Simulation summary

- ZnMgGeS$_4$ in I$\bar{4}$: r2SCAN cell volume per atom 21.8 Å³ per atom
- ZnBaSiO$_4$ in P6$_3$: HSE06 heat of formation -2.67 eV per atom